Computed values

According to PBEsol on HSE06 geometries, C on Ge's site next to a vacancy of Ge in diamond-cubic Ge (Fd-3m) (at the measured lattice, charge -3, spin 1/2, about Cs symmetry, nucleus: Ge with 4 Ge at 2.45 to 2.46 Å, 5.81 Å from the atom with the most spin) has a net spin within the atom's Voronoi cell of 0.009 electrons.